DFT results

When BaYb2O4 [Pnma] is calculated with DFT (r2SCAN), the density is 8.67 g/cc, the signed distance to the hull of all other phases (positive above) is -9 meV per atom and the energy of cohesion is 5.79 eV per atom.
We ran DFT (r2SCAN) on hexagonal Sc₃Mg₃Pt₂ [P-62m] and found that its density is 6.08 g/cc, its signed distance to the hull of all other phases (positive above) is 25 meV per atom, its energy of cohesion is 4.30 eV per atom and its total density of states (TDOS) at EF is 0.64 per eV per atom.
When tetragonal CaLaPd₄Si₄ [P4/mmm] is calculated with DFT (r2SCAN), the density is 6.66 g/cc, the signed distance to the hull of all other phases (positive above) is 3 meV per atom, the energy of cohesion is 4.99 eV per atom and the total density of states (TDOS) at EF is 0.51 per eV per atom.
We ran DFT (r2SCAN) on cubic Fe₆₄Si₆₃As [Pm-3m] and found that its density is 6.91 g/cc, its signed distance to the hull of all other phases (positive above) is 24 meV per atom, its energy of cohesion is 4.90 eV per atom and its total density of states (TDOS) at EF is 0.16 per eV per atom.
When orthorhombic Y₂Ir₂Ga [Immm] is calculated with DFT (r2SCAN), the density is 10.44 g/cc, the signed distance to the hull of all other phases (positive above) is -21 meV per atom, the energy of cohesion is 6.01 eV per atom and the total density of states (TDOS) at EF is 0.50 per eV per atom.
When antiperovskite Ca₃BiN [Pm-3m] (nonmagnetic calculation) is calculated with r2SCAN+rVV10, the density is 4.95 g/cc and the energy of cohesion is 4.05 eV per atom.
We ran DFT (r2SCAN) on monoclinic Sr₈Mn₄SnGe₇O₄S₂₄ [Cm] and found that its density is 3.46 g/cc, its signed distance to the hull of all other phases (positive above) is 1 meV per atom and its energy of cohesion is 4.38 eV per atom.
When tetragonal InGa₇(BF₄)₈ [I-42m] is calculated with DFT (r2SCAN), the density is 2.87 g/cc, the signed distance to the hull of all other phases (positive above) is 30 meV per atom and the energy of cohesion is 4.67 eV per atom.
When tetragonal Sr₈Rh₃RuO₁₆ [I-4] is calculated with DFT (r2SCAN), the density is 5.91 g/cc, the signed distance to the hull of all other phases (positive above) is -12 meV per atom, the energy of cohesion is 5.20 eV per atom and the total density of states (TDOS) at EF is 0.25 per eV per atom.
We ran DFT (r2SCAN) on orthorhombic HfTi₂C₃ [Immm] and found that its density is 7.83 g/cc, its signed distance to the hull of all other phases (positive above) is 49 meV per atom, its energy of cohesion is 7.40 eV per atom and its total density of states (TDOS) at EF is 0.13 per eV per atom.
When tetragonal Nb₂MoO₆ [P4₂/mnm] is calculated with r2SCAN+rVV10, the density is 6.00 g/cc, the signed distance to the hull of all other phases (positive above) is 44 meV per atom and the energy of cohesion is 6.67 eV per atom.
We ran r2SCAN+rVV10 on monoclinic SrSi₇N₁₀ [Pc] and found that its density is 3.34 g/cc, its signed distance to the hull of all other phases (positive above) is 22 meV per atom and its energy of cohesion is 6.01 eV per atom.